First-principles data

Task: estimate the rev-vdW-DF2 result for GeSb2S4 (space group R3m) (-0.8% biaxial strain in the (0001) plane).
Answer: lattice parameter a 3.833 Å, lattice parameter c 38.06 Å, ρ 4.570 g/cm^3, mean nearest-neighbour distance 2.654 Å, minimum distance from S to its nearest neighbors 2.518 Å and longest S–X distance (X = first-shell neighbor) 2.908 Å

Task: estimate the DFT (PBEsol) result for trigonal Gd$_{2}$CF$_{2}$ (space group No. 164).
Answer: lattice parameter a 3.683 Å, lattice parameter c 6.434 Å, ρ 8.011 g/cm^3 and mean nearest-neighbour distance 2.423 Å